Computed values

| crystal | space group | case | theory | remark | result |
|---|---|---|---|---|---|
| Co2Pd3Pt3 | Fmmm | - | PET-OMat-S (machine-learned potential) | - | bulk modulus 183 GPa |
| CaAg2La | Fm-3m | at the lattice parameters of CaMg2La | r²SCAN | - | mean distance to the nearest neighbour 3.443 Å; mean distance from the Ag site to its 8 nearest neighbours 3.443 Å |
| WMo2S2Se4 | Cm | uniaxial strain ε = -1.2% along [010] | HSE06+D3(BJ) | - | computed band gap 1.5 eV |
| Zn5Se4Te | R3m | - | vdW-DF-cx | - | energy of formation -0.5 eV per atom |
| PdAu2In | P4/mmm | - | PET-OMat-S (machine-learned potential) | - | shear modulus (Hill average) 25.86 GPa; Young's modulus (Hill average) 72.49 GPa; elastic constant C11 147.0 GPa; elastic constant C12 113.2 GPa; elastic constant C13 109.7 GPa; elastic constant C33 147.4 GPa |
| KRbMgZn2Se4 | Cm | - | PBEsol | - | energy of formation -1.0 eV per atom |
| AgSn2 | Fm-3m | +1.6% (111) biaxial strain | HSE06 | without LO-TO splitting | top optical phonon 123 cm⁻¹ |
| BaSr2Tl3S3Cl3 | Cm | +2% biaxial strain in the (001) plane | r²SCAN | - | lowest optical phonon at the zone centre (negative if imaginary) 39.45 cm⁻¹; mean electronic relative permittivity 4.113; long-wavelength refractive index (mean over directions) 2.028 |